Computed values

- Ru2CoNiGe4 (Cm): HSE06 hybrid DFT (remark: doubtful: it includes the strain energy of another functional's geometry) formation energy -0.20 eV per atom
- SnGe2C4Si (I-4): r2SCAN+D3(BJ) formation energy 0.28 eV per atom
- WNi3Pt3Cu5 (Cm): DFT (PBEsol) formation energy -0.10 eV per atom
- HfZr2TiN4 (P3m1): r2SCAN+SOC (remark: doubtful: it includes the strain energy of another functional's geometry) formation energy -1.83 eV per atom
- Mo2SSe2Te (Cm), sheet, 1 layer: DFT (PBEsol) (remark: doubtful: it includes the strain energy of another functional's geometry) formation energy -0.66 eV per atom
- WMoS2Te2 (Pm): PET-OMAD-S (machine-learned potential) (remark: doubtful: it includes the strain energy of another functional's geometry) formation energy -0.51 eV per atom
- NaCrSe2 (R3m): SevenNet-0 (machine-learned potential) formation energy -0.83 eV per atom
- BaSr2PbO5 (P-42m): MACE-MPA-0 (machine-learned potential) formation energy -2.22 eV per atom
- TiTa2Ge2 (P4/mbm): HSE06 hybrid DFT (remark: doubtful: it includes the strain energy of another functional's geometry) formation energy -0.54 eV per atom
- Sn4Cd5PbSe2Te8 (Amm2): vdW-DF (remark: doubtful: it includes the strain energy of another functional's geometry) formation energy -0.31 eV per atom
- ordered Cs0.5Li0.5I (P4/nmm): DFT (PBEsol) formation energy -1.56 eV per atom
- Cs5AuAsP (R3m): r2SCAN meta-GGA formation energy -0.50 eV per atom
- Mg3In (P63/mmc): DFT (PBEsol) formation energy -0.10 eV per atom
- Mg3Zr3Sc (Cmcm): DFT (PBEsol) formation energy -0.03 eV per atom
- Pt2PdGe4 (R-3m): AM05 (remark: doubtful: it includes the strain energy of another functional's geometry) formation energy -0.32 eV per atom
- Ir2CoPtGe4Si4 (P2/m): DFT-LDA (remark: doubtful: it includes the strain energy of another functional's geometry) formation energy -0.38 eV per atom